According to r2SCAN, CaHfIr2 (P4/mmm) has an ε_1 at 633 nm of -6.4 and an imaginary permittivity ε″ at 633 nm of 13.
According to r2SCAN, CrFeNi2 (P4/mmm) has an ε_1 at 633 nm of -5.2 and an imaginary permittivity ε″ at 633 nm of 48.
According to r²SCAN+rVV10, Ba2InBi4 (I4/mmm) has an ε_1 at 633 nm of -9.7 and an imaginary permittivity ε″ at 633 nm of 12.
At the r2SCAN level, LaPt3Si (I4mm) shows an ε_1 at 633 nm of 1.4 and an imaginary permittivity ε″ at 633 nm of 18.
According to r2SCAN, YOsPO (P4/nmm) has an ε_1 at 633 nm of 14 and an imaginary permittivity ε″ at 633 nm of 10.
At the r2SCAN level, Mg6Ag10Zn (P-31m) shows an ε_1 at 633 nm of -15 and an imaginary permittivity ε″ at 633 nm of 9.3.
At the r2SCAN level, YRh6In5 (Cmmm) shows an ε_1 at 633 nm of 3.5 and an imaginary permittivity ε″ at 633 nm of 18.
According to r2SCAN, CrMnFeGa (F-43m) has an ε_1 at 633 nm of 16 and an imaginary permittivity ε″ at 633 nm of 15.